First-principles data

ScAu₄ (space group I4/m) by DFT (r2SCAN) -> product of resistivity and electron mean free path along the c direction 15.61 10⁻¹⁶ Ω m²